crystal  space group  case  theory  remark  result
ZrSe2 (zirconium(IV) selenide)  P63mc, No. 186  nanosheet, 4 layers  LDA (VWN)  doubtful: the gap is so narrow that the bands may be inverted  directional harmonic mean hole mass ⟨1/m_h*⟩⁻¹ 0.167 m_0
NaLa2TlSe2S2  P2/m  -  DFT-HSE06  -  directional harmonic mean hole mass ⟨1/m_h*⟩⁻¹ 0.322 m_0; energy relative to the composition-weighted average of NaLa2TlSe4 and NaLa2TlS4 in their P2/m forms 9.426 meV atom⁻¹
Al2TeSeS3  Cm  -  r²SCAN+D3(BJ)  -  directional harmonic mean hole mass ⟨1/m_h*⟩⁻¹ 0.374 m_0
ordered CuGa2S3I0.5Br0.5  P1, No. 1  -  DFT-PBEsol  doubtful: it relaxed to a cell whose proportions differ from the given one's by over 8%  directional harmonic mean hole mass ⟨1/m_h*⟩⁻¹ 0.980 m_0; energy relative to the composition-weighted average of CuGa2S3Br and CuGa2S3I in their Cm forms -0.251 meV atom⁻¹